Calculated properties

O vacancy near the interface of SiO₂ on strain-relaxed Si₀.₂₅Ge₀.₇₅(001), 0.1 Å into the Si0.25Ge0.75 from interface 1, total charge 0, reaction: Si-Si + HF → Si-F + H-Si by r2SCAN (remark: one path at one site in one model; an end point may not be fully relaxed; the path dips below its end; not checked against measurements) => energy change from the isolated neutral site and gaseous HF to the final state -0.18 eV
V_O near the GeO₂/Ge(001) interface, 1.9 Å into the amorphous GeO2 from interface 1, total charge 0, reaction: Ge-Ge + HF → Ge-F + H-Ge by r2SCAN (remark: one path at one site in one model; an end point may not be fully relaxed; the products have a lower arrangement; not checked against measurements) => energy change from the isolated neutral site and gaseous HF to the final state 0.11 eV